Computed values

SOGGA11 gives a neutral vacant tin site (VSn) (site 2 of 3) in tetragonal Sr₂PdNi₃Sn₄ [P4̄m2] (30-atom cell) an average DOS within approximately ±0.4 eV of the Fermi level of 0.699 states/eV per atom.

DFT (PBEsol) gives triclinic ZrPdZn₁₁ [P1̄] an average DOS within approximately ±0.4 eV of the Fermi level of 0.309 states/eV per atom.

OFR2 gives orthorhombic SrMgZnGe₂ [F222] an average DOS within approximately ±0.4 eV of the Fermi level of 0.306 states/eV per atom.

r2SCAN+rVV10 gives a neutral vacant scandium site (VSc) (7-fold site) in orthorhombic Sc₂SiS [Cmcm] (32-atom cell) an average DOS within approximately ±0.4 eV of the Fermi level of 0.458 states/eV per atom.